Calculated properties

With r2SCAN meta-GGA, we obtain for Li4DyTm3S8 (R-3m) a volume of 19.9 Å³/atom.
With r2SCAN+rVV10 shifted to the HSE06 gap, we obtain for RbScSiSe4 (P21/m) a refractive index at long wavelengths of 2.38, an electronic permittivity of 5.67, a refractive index at 589 nm of 2.56, a birefringence at long wavelengths of 0.151, a birefringence at 589 nm of 0.212 and an onset of direct absorption at 1 per μm of 2.62 eV.